Relaxed structures from a DFT study of the etch step *Ti + *NH2 + HF(g) → *Ti-F + NH3(g) (HF turning NH2 into NH3; once the site has reacted with 2 HF) on bare TiN(100)

They can include metastable forms and reference structures, such as a clean host or a free molecule. Learned potentials proposed many of the starting structures, and made any amorphous part.

A slab (F3N51Ti52), relaxed in r2SCAN+rVV10 with the first 52 atoms held:
106
Lattice="10.77 0 0 0 10.77 0 0 0 22.5" pbc="T T F"
N 0 0 6
Ti 2.071 0.414 6
N 4.142 0.828 6
Ti 6.213 1.243 6
N 8.285 1.657 6
Ti 10.356 2.071 6
N 1.657 2.485 6
Ti 3.728 2.9 6
N 5.799 3.314 6
Ti 7.87 3.728 6
N 9.941 4.142 6
Ti 1.243 4.557 6
N 3.314 4.971 6
Ti 5.385 5.385 6
N 7.456 5.799 6
Ti 9.527 6.213 6
N 0.828 6.628 6
Ti 2.9 7.042 6
N 4.971 7.456 6
Ti 7.042 7.87 6
N 9.113 8.285 6
Ti 0.414 8.699 6
N 2.485 9.113 6
Ti 4.557 9.527 6
N 6.628 9.941 6
Ti 8.699 10.356 6
Ti 0 0 8.112
N 2.071 0.414 8.112
Ti 4.142 0.828 8.112
N 6.213 1.243 8.112
Ti 8.285 1.657 8.112
N 10.356 2.071 8.112
Ti 1.657 2.485 8.112
N 3.728 2.9 8.112
Ti 5.799 3.314 8.112
N 7.87 3.728 8.112
Ti 9.941 4.142 8.112
N 1.243 4.557 8.112
Ti 3.314 4.971 8.112
N 5.385 5.385 8.112
Ti 7.456 5.799 8.112
N 9.527 6.213 8.112
Ti 0.828 6.628 8.112
N 2.9 7.042 8.112
Ti 4.971 7.456 8.112
N 7.042 7.87 8.112
Ti 9.113 8.285 8.112
N 0.414 8.699 8.112
Ti 2.485 9.113 8.112
N 4.557 9.527 8.112
Ti 6.628 9.941 8.112
N 8.699 10.356 8.112
Ti 0.414 8.699 10.095
Ti 2.036 0.393 10.241
N 4.136 0.828 10.236
Ti 6.216 1.245 10.212
N 8.286 1.655 10.237
Ti 10.36 2.06 10.212
N 1.658 2.488 10.239
Ti 3.729 2.9 10.214
N 5.799 3.314 10.229
Ti 7.868 3.728 10.214
N 9.941 4.14 10.239
Ti 1.24 4.567 10.214
N 3.313 4.973 10.237
Ti 5.382 5.382 10.211
N 7.462 5.799 10.237
Ti 9.562 6.235 10.24
Ti 2.857 7.046 10.24
N 4.963 7.453 10.234
Ti 7.042 7.869 10.226
Ti 4.557 9.528 10.226
N 6.636 9.944 10.234
Ti 8.742 10.351 10.239
N 0.824 6.642 10.314
N 9.121 8.286 10.263
N 2.478 9.112 10.262
N 0.004 10.756 10.314
Ti 4.162 0.87 12.227
Ti 8.24 1.667 12.231
Ti 1.689 2.51 12.23
Ti 5.798 3.314 12.227
Ti 9.91 4.119 12.229
Ti 3.357 4.961 12.231
Ti 7.438 5.757 12.227
Ti 5.01 7.433 12.228
Ti 6.588 9.964 12.228
Ti 8.915 8.248 12.263
F 0.414 8.699 12.326
Ti 2.683 9.149 12.262
N 2.076 0.398 12.363
N 6.215 1.251 12.387
N 10.343 2.093 12.406
N 3.738 2.899 12.386
N 7.861 3.728 12.387
N 1.255 4.534 12.407
N 5.384 5.377 12.385
N 9.522 6.23 12.364
N 2.896 7.058 12.36
N 7.028 7.86 12.411
N 4.57 9.537 12.411
N 8.702 10.339 12.36
Ti 10.731 0.214 12.526
Ti 0.867 6.414 12.527
F 0.792 6.816 14.299
F 0.037 10.583 14.298

A slab (F3N51Ti52), relaxed in r2SCAN+rVV10 with the first 52 atoms held:
106
Lattice="10.77 0 0 0 10.77 0 0 0 22.5" pbc="T T F"
N 0 0 6
Ti 2.071 0.414 6
N 4.142 0.828 6
Ti 6.213 1.243 6
N 8.285 1.657 6
Ti 10.356 2.071 6
N 1.657 2.485 6
Ti 3.728 2.9 6
N 5.799 3.314 6
Ti 7.87 3.728 6
N 9.941 4.142 6
Ti 1.243 4.557 6
N 3.314 4.971 6
Ti 5.385 5.385 6
N 7.456 5.799 6
Ti 9.527 6.213 6
N 0.828 6.628 6
Ti 2.9 7.042 6
N 4.971 7.456 6
Ti 7.042 7.87 6
N 9.113 8.285 6
Ti 0.414 8.699 6
N 2.485 9.113 6
Ti 4.557 9.527 6
N 6.628 9.941 6
Ti 8.699 10.356 6
Ti 0 0 8.112
N 2.071 0.414 8.112
Ti 4.142 0.828 8.112
N 6.213 1.243 8.112
Ti 8.285 1.657 8.112
N 10.356 2.071 8.112
Ti 1.657 2.485 8.112
N 3.728 2.9 8.112
Ti 5.799 3.314 8.112
N 7.87 3.728 8.112
Ti 9.941 4.142 8.112
N 1.243 4.557 8.112
Ti 3.314 4.971 8.112
N 5.385 5.385 8.112
Ti 7.456 5.799 8.112
N 9.527 6.213 8.112
Ti 0.828 6.628 8.112
N 2.9 7.042 8.112
Ti 4.971 7.456 8.112
N 7.042 7.87 8.112
Ti 9.113 8.285 8.112
N 0.414 8.699 8.112
Ti 2.485 9.113 8.112
N 4.557 9.527 8.112
Ti 6.628 9.941 8.112
N 8.699 10.356 8.112
Ti 0.435 8.686 10.096
Ti 2.065 0.373 10.236
N 4.14 0.826 10.236
Ti 6.216 1.241 10.213
N 8.286 1.655 10.234
Ti 10.357 2.078 10.223
N 1.66 2.487 10.237
Ti 3.73 2.896 10.212
N 5.798 3.312 10.229
Ti 7.866 3.726 10.213
N 9.939 4.148 10.234
Ti 1.243 4.577 10.211
N 3.314 4.977 10.238
Ti 5.382 5.381 10.211
N 7.462 5.799 10.237
Ti 9.561 6.237 10.234
Ti 2.855 7.07 10.238
N 4.962 7.451 10.238
Ti 7.038 7.87 10.226
Ti 4.544 9.523 10.213
N 6.625 9.94 10.237
Ti 8.717 10.346 10.25
N 0.825 6.64 10.312
N 9.126 8.289 10.263
N 2.475 9.112 10.312
N 0.002 10.759 10.264
Ti 4.153 0.873 12.228
Ti 8.25 1.666 12.233
Ti 1.684 2.518 12.223
Ti 5.802 3.308 12.227
Ti 9.912 4.11 12.229
Ti 3.363 4.951 12.228
Ti 7.437 5.755 12.227
Ti 5.014 7.424 12.229
Ti 6.608 9.964 12.233
Ti 10.743 0.202 12.26
N 2.899 7.041 12.345
Ti 8.915 8.239 12.259
N 2.057 0.416 12.354
N 6.218 1.247 12.391
N 10.35 2.089 12.408
N 3.739 2.897 12.386
N 7.864 3.725 12.385
N 1.259 4.534 12.4
N 5.386 5.371 12.383
N 9.52 6.228 12.35
N 7.027 7.854 12.412
F 0.363 8.735 12.365
N 4.585 9.535 12.399
N 8.736 10.332 12.418
Ti 0.878 6.41 12.535
Ti 2.71 9.143 12.537
F 0.738 6.714 14.311
F 2.373 9.157 14.312
